Calculated properties

Crystal, Theory, Remark, Shortest Ag-Ag distance [Å]
Σ75 (7-51)[11-2] symmetric tilt grain boundary in fcc Ag, r²SCAN, a lower structure may exist, 2.72